First-principles data

formula, theory, remark, nearest-neighbor F distance at the lowest-energy site [Å], elevation above the unadsorbed surface's outermost atom at the energetically lowest site [Å], magnitude of the adatom's Hirshfeld magnetic moment (spin only) at the lowest-energy site [Bohr magnetons]
isolated Na adatom on F-covered Si(111) (F bound 1:1 to the top-layer Si atoms), r2SCAN+rVV10, may depend on the cell and k-mesh; an idealized termination, 2.24, 0.92, 0.00